* low-density non-crystalline InGaZnO₄ (mass density 5.53 g/cm³), O atom (bonded to 1 In, 1 Ga and 1 Zn; 3.67 Å from the defect) at interstitial H (charge -1; as H on metal; nearest metals Zn at 1.7 Å, In at 1.9 Å, Zn at 2.9 Å, In at 2.9 Å and In at 3.4 Å): LAK on r2SCAN geometries (remark: such values missed their lab check; a learned potential made the glass; usually not the lowest form at this charge) oxygen-17 quadrupolar coupling C_Q 3.69 MHz